{"compound": "a free-standing (101) film of 6 cation layers cut from anatase (I41/amd) TiO2", "system": "2×1 cell, bare, doped with 2 Lu for Ti and 1 O vacancy per 39 Å² cell, dopants in the outermost cation layer", "method": "one-shot HSE06 on r2SCAN+rVV10 orbitals and geometries", "remark": "the same calculation in r2SCAN+rVV10 missed its lab check", "Lu segregation energy relative to the film center, negative when favorable [eV per Lu]": -0.056}
{"compound": "C-type Sc2O3", "system": "N incorporated on the O sublattice, spin magnetic moments of 2 and 1 μB in charge states +3 and +2, respectively", "method": "DD-r2SCAN", "remark": "one charge is never the lowest (negative U); such values missed their lab check", "relaxation energy in charge state +3, from the equilibrium geometry of charge state +2 [eV]": 1.39, "HR factor, q = +3, starting at the q = +2 geometry": 24, "effective phonon frequency ħΩ for charge state +3 in the +3/+2 configuration coordinate diagram [meV]": 53, "relaxation energy in charge state +2, from the equilibrium geometry of charge state +3 [eV]": 1.42, "HR factor, q = +2, starting at the q = +3 geometry": 25, "effective phonon frequency ħΩ for charge state +2 in the +3/+2 configuration coordinate diagram [meV]": 53}
{"compound": "the reaction RuCl2(CO)3* → RuCl2(CO)2* + CO* on Ru(0001) precovered with 13.8 Al per nm²", "system": "1.02 nm² cell", "method": "harmonic transition-state theory on optB88-vdW//rev-vdW-DF2", "remark": "the same calculation in rev-vdW-DF2 missed its lab check on clean surfaces' barriers; the surface itself rearranges; only an estimate, as no saddle converged; may be too fast, as any rise to the separated fragments isn't counted", "base-10 logarithm of the reactive sticking coefficient at 300 °C": 0.0}
{"compound": "bare TiN(100)", "system": "ordered monolayer of the alcohol C4H10O (R-OH → RO* + ½ H2, R = butyl), 4.48 molecules per nm², 2 per cell", "method": "optB88-vdW on rev-vdW-DF2 geometries", "remark": "not checked against measurements", "average reaction energy per adsorbate (uncoated surface and gas as reference, negative = favourable) [eV]": -1.82}
{"compound": "dissociation of adsorbed MoF6 into adsorbed MoF5 and F on CO-precovered Mo(321) (7.2 CO per nm²)", "system": "in-plane cell area 1.11 nm²", "method": "harmonic transition-state theory on RPBE//rev-vdW-DF2", "remark": "the layer rearranges into a higher form than its reference, and a lower one may exist; may be too fast, as any rise to the separated fragments isn't counted", "log₁₀ of the reaction probability per gas-surface collision at 300 °C, without blocking by the layer": -4.9}
{"compound": "(100)-cut slab of B1-AlN (Fm-3m) with 8 cationic layers and vacuum on both sides", "system": "2×2 in-plane cell, uptake of 2 HF per face per 32 Å²", "method": "r2SCAN on r2SCAN+rVV10 geometries", "remark": "not checked against measurements", "relative energy of the parent bulk structure with respect to wurtzite (P63mc) [meV per cation]": 331.0}
{"compound": "alpha-Al2O3", "space_group": "R-3c, No. 167", "system": "Ge incorporated on the Al sublattice paired with Zn incorporated on the Al sublattice, charge -1, spin 1/2, about C3 symmetry, nucleus: Al with 6 O at 1.83 to 2.00 Å, 3.46 Å from the atom with the most spin, mean of 3 alike", "method": "r2SCAN on HSE06 geometries", "remark": "this charge is never the stable one", "quadrupole coupling constant CQ(²⁷Al) [MHz]": 2.16, "local spin population from Voronoi analysis [electrons]": 0.002}
{"compound": "As1 Ga1", "system": "Si incorporated on the As sublattice paired with a missing As atom, charge +2, Cs symmetry, local vibrational mode: the highest of 3, mainly a stretch of Ga-Si", "method": "DFT (r2SCAN)", "harmonic vibrational frequency shift on substituting ³⁰Si for the defect's ²⁸Si [cm-1]": -11.2}
{"compound": "amorphous In-Ga-Zn oxide (In:Ga:Zn = 5:1:3)", "system": "O atom (bonded to 2 In and 1 Ga; 2.25 Å from the defect) at an O vacancy holding two H (charge +2; as one H on metal and a hydroxyl; the missing O was bonded to 2 In, 1 Ga and 1 Zn; nearest metals In at 2.2 Å, Zn at 2.2 Å, In at 2.3 Å, Ga at 2.3 Å and In at 3.4 Å)", "method": "HSE06 on r2SCAN geometries", "remark": "such values missed their lab check; a learned potential made the glass", "C_Q(¹⁷O) [MHz]": 5.06}
{"compound": "4H-SiC(0001), with one H on each top Si atom", "system": "Cl atom (in ClF, which has no bond to the surface; bonded to F) of reacted ClF3 (split into ClF (with no bond to the surface) and 2 × F (on Si)), coverage 1.02 per nm²", "method": "HSE06 ΔSCF on r2SCAN+rVV10 geometries", "remark": "other products may be lower; less sure, as electrons probably drifted into a level that the hole pulls down; a charge-transfer final state, so the main line may lie higher", "Cl 2p3/2 BE (vs. E_vac of the adsorbate-free surface, one-point calibration to experiment) [eV]": 205.26}
{"compound": "short-circuited HfN(111)/Ga0.67Sc0.33N(0001)/HfN(111) capacitor with a wurtzite film and Hf-terminated electrodes", "system": "t = 8 cation planes, chain-ordered alloy with zigzag chains of the less abundant cation, B1 HfN lattice-matched to the film by strain, single domain, numbering starting at the interface P points away from", "method": "r2SCAN+rVV10", "remark": "not checked against measurements; an interface reacted", "out-of-plane component of the cation–anion relative polar displacement for cation layer 1 [angstrom]": 1.76, "out-of-plane component of the cation–anion relative polar displacement for cation layer 2 [angstrom]": 0.60, "out-of-plane component of the cation–anion relative polar displacement for cation layer 3 [angstrom]": 0.58, "out-of-plane component of the cation–anion relative polar displacement for cation layer 4 [angstrom]": 0.58, "out-of-plane component of the cation–anion relative polar displacement for cation layer 5 [angstrom]": 0.60, "out-of-plane component of the cation–anion relative polar displacement for cation layer 6 [angstrom]": 0.60}
{"compound": "Rh(111) with no preadsorbed species", "system": "band of the symmetric C-H stretch of CH3 bonded to C (the lower in wavenumber of 2 such; one mode per cell) at the reacting site after the step ZnEt2 → ZnEt* + Et*, in-plane cell area of 1.0 nm²", "method": "DFT (PBEsol)", "remark": "the product may have lower forms", "mean bond length ⟨r⟩ of the stretching bonds [angstrom]": 1.137}
{"compound": "aqueous-phase oxidation of SiH2(SiH3)-SiH3 (a model cluster for silicon) by HO2⁻ at the Si-Si bond", "system": "explicit solvation by 4 extra waters, 1 molar etchant, oxidation in more than one elementary step", "method": "PBE0-D3(BJ)/SMD//B3LYP-D4", "remark": "this method missed its lab check", "overall free-energy barrier ΔG‡ (25 °C, largest climb from the reactants or any earlier minimum) [kJ mol⁻¹]": 50.8, "log10 of the reaction rate per bond in 1/s from the Eyring equation at 25 °C with 1 M etchant": 3.9}
{"compound": "non-crystalline In-Ga oxide of metal composition In:Ga = 1:2", "system": "random atom, without defects", "method": "r2SCAN ΔSCF", "remark": "not checked against measurements; a learned potential made the glass", "O 1s core-level binding energy shift relative to the O average in the defect-free film, averaged over the 8 sites bonded to 2 In and 2 Ga [eV]": 0.03, "O 1s core-level binding energy shift relative to the O average in the defect-free film, averaged over the 4 sites bonded to 3 In and 1 Ga [eV]": -0.14, "O 1s core-level binding energy shift relative to the O average in the defect-free film, averaged over the 21 sites bonded to 1 In and 2 Ga [eV]": -0.06}
{"compound": "non-crystalline In-Ga oxide of metal composition In:Ga = 2:1", "system": "Ga atom (bonded to 5 O at 1.86 to 2.01 Å), non-defective cell, melt-quench realization 4", "method": "r2SCAN with semicore states", "remark": "such values missed their lab check; a learned potential made the glass", "quadrupole interaction constant C_Q of the ⁷¹Ga nucleus [MHz]": -17.5}
{"compound": "solid Dy(C10H10F7O2)3(bipy) (C10H10F7O2 has SMILES CC(C)(C)C(=O)C=C([O-])C(F)(F)C(F)(F)C(F)(F)F)", "system": "molecular crystal, space group P21/c, 4 formula units per primitive cell", "method": "r2SCAN+rVV10//rev-vdW-DF2", "remark": "the same calculation in rev-vdW-DF2 missed its lab check on differences between like compounds", "static-lattice sublimation energy [kJ mol⁻¹]": 218.9, "latent heat of sublimation at 298 K, estimated by subtracting 2RT from the static energy [kJ mol⁻¹]": 213.9}
{"compound": "CuAl2", "space_group": "I4/mcm", "system": "randomly placed Cl atoms on Al sites, 2.9 per 100 lattice sites, or 4% of the Al sites", "method": "r2SCAN on PBEsol geometries", "remark": "many defects may have changed form on relaxing", "approximate Cu share of the projected DOS at the Fermi level [%]": 54, "approximate Al share of the projected DOS at the Fermi level [%]": 43, "approximate Cl share of the projected DOS at the Fermi level [%]": 2}
{"compound": "MoSi2", "space_group": "I4/mmm", "system": "Zr migration by the vacancy mechanism, on Mo's site, paired with a vacancy of Mo", "method": "optB86b-vdW on r2SCAN geometries", "remark": "not checked against measurements; an upper bound; activation energies built on it missed their lab check", "Em in the (001) plane [eV]": 5.72, "highest transition-state energy among the impurity hops, referenced to the ground-state impurity–vacancy complex [eV]": 3.70}
{"compound": "amorphous HfO2 surface at a coverage of 6.7 F atoms per nm²", "system": "O atom (bonded to C, and to 2 Hf of the surface) of intact adsorbed HCOOH, 0.84 nm⁻² coverage", "method": "r2SCAN ΔSCF on r2SCAN+rVV10 geometries", "remark": "its lab check passed, but had no case like this; one small patch, and a learned potential made the glass; the surface is metastable, as it has a lower form; at best metastable, as a reacted form is lower; a bond of the surface opens", "O 1s BE (vs. E_vac of the adsorbate-free surface, one-point calibration to experiment) [eV]": 539.08, "binding energy offset of the oxygen 1s photoemission peak from the substrate's own peak [eV]": 3.45, "initial-state contribution to the O 1s core-level shift relative to the substrate peak [eV]": 2.14, "final-state contribution to the O 1s core-level shift relative to the substrate peak [eV]": 1.31}
{"compound": "one Bi adatom at the A step of Al(111), the step with a square microfacet", "method": "transition-state theory on RPBE with r2SCAN+rVV10's prefactor", "remark": "the same calculation in r2SCAN+rVV10 missed its lab check on barriers; only a scale, as the barrier is under 3 kT", "single-path rate of terrace migration by hopping at 400 °C [s⁻¹]": 7.2e+10}
{"compound": "protolytic elimination of HF from Ga(NH2)F2 + NH3 to form Ga(NH2)2F in the gas phase", "method": "CCSD(T)//ωB97X-D3(BJ)", "298 K reaction enthalpy [kJ mol⁻¹]": 37.3}
{"compound": "non-crystalline In-Zn oxide of metal composition In:Zn = 2:1", "system": "nearest metal to an H on metal at an O vacancy holding two H (charge 0)", "method": "DFT (r2SCAN)", "remark": "such values missed their lab check; a learned potential made the glass; some sites include a lasting rearrangement of the glass", "absolute ⁶⁷Zn C_Q (mean of 4 sites where that metal is Zn) [MHz]": 24.2, "lowest absolute value of C_Q(⁶⁷Zn) across 4 Zn-occupied sites [MHz]": 16.3, "highest absolute value of C_Q(⁶⁷Zn) across 4 Zn-occupied sites [MHz]": 31.1, "site-to-site variation in the absolute ⁶⁷Zn quadrupole coupling constant C_Q (1σ, 4 zinc sites) [MHz]": 7.0}
{"compound": "alpha-quartz SiO2", "space_group": "P3221", "system": "Zr on Si's site next to Zr on Si's site, charge -1, spin 1/2, about C1 symmetry, nucleus: Zr with 4 O at 1.93 to 1.97 Å, part of the defect, 3.06 Å from the atom with the most spin", "method": "r2SCAN on HSE06 geometries", "remark": "not checked against measurements; a lower, rearranged state exists", "CQ(⁹¹Zr) [MHz]": 38.5}
{"compound": "tetragonal SrTiO3", "space_group": "I4/mcm, No. 140", "system": "W incorporated on the Ti sublattice, charge +1, spin 1/2, about C1 symmetry, nucleus: Ti with 6 O at 1.88 to 2.02 Å, 3.92 Å from the atom with the most spin", "method": "PBEsol on HSE06 geometries", "remark": "hardly checked against measurements for such a metal; some of the distortion may be the host's own; the orbital term is left out, and may be large", "A_dip(⁴⁷Ti) (A∥ = A_iso + 2A_dip) [MHz]": 1.53}